Simulation summary

We ran MACE-MPA-0 (machine-learned potential) on MgZn$_5$S$_2$Se$_4$ (Cm, no. 8) and found that its formation energy is -0.84 eV/atom.